Hg2SnSiP4 [Ama2] | PET-MAD-S 1.6+D3(BJ) (machine-learned potential) | shear sound speed (polycrystalline) 2.288 km/s | Debye temperature from elastic constants 268.0 K